Q: What does PBE+D4 give for a 2D slab of rhombohedral InSbTe3 [R3m] (number of layers: 2) (remark: doubtful)?
A: The density of states within about 0.2 eV of the Fermi level is 0.120 states/eV per atom.

Task: estimate the SCC-DFTB (tight binding) result for the (0001) surface of dhcp Ag (11.7 Å thick film).
Answer: density of states within about 0.2 eV of the Fermi level 0.359 states/eV per atom

Q: What does DFT-PBE give for the (010) surface of orthorhombic TiSe [Pnma] (6.8 Å thick film)?
A: The density of states within about 0.4 eV of the Fermi level is 0.946 states/eV per atom.

Experimentally, bulk Ga2O3 (β, C2/m) has a smallest direct gap of 4.9 eV (ARPES).
Task: estimate the r²SCAN+D3(BJ) result for the (001) surface of β-Ga2O3 [C2/m] (22.6 Å thick film).
Answer: theoretical smallest direct gap 1.764 eV

Task: estimate the DFT-PBE result for the (11-20) surface of CuPt-ordered InGaAs2 [R3m] (8.4 Å film).
Answer: electron affinity 4.01 eV

Task: estimate the DFT (r2SCAN) result for tetragonal VTiC2 [P4/mmm].
Answer: elastic Debye temperature 975.8 K

Task: estimate the DFT-PBEsol result for the (001) surface of tetragonal Sn2AgLi2 [I4_1/amd] (9.9 Å thick film).
Answer: mean distance to the nearest neighbour 2.725 Å, distance between the film's outermost nuclei 8.132 Å and shortest distance between two atoms 2.691 Å

Task: estimate the optB88-vdW result for the (010) surface of monoclinic AuRbI3 [C2/m] (11.8 Å thick film).
Answer: ionization potential 6.04 eV

Task: estimate the rigid-ion Morse (force field) result for orthorhombic SnTi3O8 [C222].
Answer: bulk modulus 183 GPa

Task: estimate the DFT (r2SCAN) result for a 2D slab of Ga2TeS.
Answer: highest zone-centre vibration of the computed cell 319.0 cm⁻¹

Q: What does DFT-PBE give for an As atom occupying a Ge lattice site (As_Ge) in trigonal SiGe [P3m1] (on 1 of 18 sublattice sites) (remark: doubtful: it includes the strain energy of another functional's geometry)?
A: The substitution energy is 0.52 eV.

Q: What does PET-OMAD-S (machine-learned potential) give for the (100) surface of orthorhombic NiCo2Si6 [Immm] (3.8 Å thick film)?
A: The surface energy is 1.80 J/m2.

Q: What does PET-OMat-S (machine-learned potential) give for a neutral Y vacancy defect (Vac_Y) (site 1 of 4) in trigonal AlInY4N6 [P3m1] (36-atom supercell, referenced to the pure elements)?
A: The formation energy is 8.27 eV.

Q: What does PBE+D4 give for the (100) surface of tetragonal Sr4As2O [I4/mmm] (7.3 Å thick film) (remark: doubtful: it includes the strain energy of another functional's geometry)?
A: The surface energy is 0.86 J/m2.

Q: What does DFT-PBEsol give for an In atom occupying an Ir lattice site (In_Ir) in tetragonal PdIr2 [I4/mmm] (-0.8% (001) epitaxial strain, dopant fraction 1/18)?
A: The substitution energy is -0.08 eV.

Task: estimate the rVV10 result for a 2D slab of rhombohedral Tl2O [R-3m] (thickness 1 layer).
Answer: electron affinity 4.00 eV

Task: estimate the SCAN result for the (110) surface of tetragonal Pb2SSe [P4/mmm] (12.0 Å thick film).
Answer: electron affinity 3.35 eV

Q: What does PBE+D3 give for a Cd atom occupying an In lattice site (Cd_In) in orthorhombic Ga4In2P3Sb3 [Pmm2] (on 1 of 4 sublattice sites)?
A: The density of states within about 0.4 eV of the Fermi level is 0.104 states/eV per atom.

Task: estimate the rigid-ion Morse (force field) result for the (10-10) surface of rhombohedral CaMgO2 [R-3m] (4.6 Å thick film).
Answer: surface energy 1.53 J/m2

Task: estimate the DFT-PBEsol result for LaYNb2O8 [P2].
Answer: mean distance from Nb to its 6 nearest neighbours 2.026 Å

Task: estimate the HSE06@PBE result for the (100) surface of orthorhombic In2PBr [Pmn2_1] (6.2 Å thick film).
Answer: theoretical band gap 0.65 eV

Q: What does DFT (r2SCAN) give for the (110) surface of cubic AlCo2V [Fm-3m] (8.0 Å thick film) (remark: doubtful)?
A: The magnetic moment is 0.22 μB/atom.

Q: What does DFT-PBE give for the (100) surface of PtAl2 [I4/mcm] (6.1 Å film)?
A: The surface energy is 1.40 J/m2.

Task: estimate the DFT (r2SCAN) result for the (010) surface of orthorhombic AlRe2Y2Sb [Amm2] (6.3 Å thick film).
Answer: work function 3.81 eV

Q: What does r²SCAN+rVV10 give for an In atom occupying a Sn lattice site (In_Sn) (next to 2 S and 4 Se) in a sheet of Sn2GeSSe5 (7.14% In substitution)?
A: The largest spin moment on one atom is 0.180 μB.

Task: estimate the DFT-PBEsol result for the (100) surface of In2AlAs3 [I-4m2] (8.4 Å film).
Answer: electron affinity 4.04 eV

Q: What does PBEsol+D3(BJ) give for monoclinic ZnCdCl4 [C2/m] (remark: doubtful)?
A: The hole mass (harmonic mean over directions) is 1.245 m_e.

Q: What does AM05 give for monoclinic ZnMg3SSeTe2 [Pm]?
A: The theoretical band gap is 1.40 eV.

Task: estimate the SevenNet-l3i5 (machine-learned potential) result for the (110) surface of tetragonal ZrSiO4 [I4_1/amd] (9.4 Å thick film).
Answer: surface energy 1.14 J/m2

Q: What does DFT (r2SCAN) give for orthorhombic Ga2InPAs2 [Imm2]?
A: The lattice constant a is 4.055 Å, the lattice constant b is 12.13 Å and the lattice constant c is 5.754 Å.

Q: What does r²SCAN+SOC give for a W atom occupying a Ti lattice site (W_Ti) in orthorhombic TiSi [Cmmm] (on 1 of 16 sublattice sites)?
A: The density of states within about 0.4 eV of the Fermi level is 0.556 states/eV per atom.

Task: estimate the MS2 result for a Se atom occupying a P lattice site (Se_P) in antifluorite Ir2P (on 1 of 8 sublattice sites).
Answer: density of states within about 0.4 eV of the Fermi level 0.322 states/eV per atom